DFT results

compound & symmetry & functional & average interband ε₂ between 800 and 2500 nm \\
\hline
Fe$_{4}$NbTi$_{3}$ & P4/mmm & r2SCAN & 30 \\
tetragonal TbCoGa$_5$ intermetallic & P4/mmm & r2SCAN & 28 \\
CoCrAs$_{2}$ & P$\bar{3}$m1 & r2SCAN & 21 \\
Ti4SnC3 & P63/mmc & r2SCAN & 30 \\
BiCuBaSb & P4/nmm & r2SCAN+rVV10 & 7.0 \\
Hf3Ru3Ge2Si & P-62m & r2SCAN & 18 \\
Al$_{2}$Cu$_{3}$Zr$_{3}$ & P6$_{3}$/mcm & r2SCAN & 36 \\
InPd$_{7}$As$_{2}$ & I4/mmm & r2SCAN & 40 \\